DFT results

| formula | system | method | remark | reaction energy with each species adsorbed separately [eV] |
|---|---|---|---|---|
| the reaction H2* + F* → HF* + H* on Mo(110) precovered with 7.1 F per nm² | 1.12 nm² cell | r²SCAN+rVV10//rev-vdW-DF2 | not checked against measurements; the layer rearranges into a higher form than its reference, and a lower one may exist; an adsorbed state may be short-lived | 0.39 |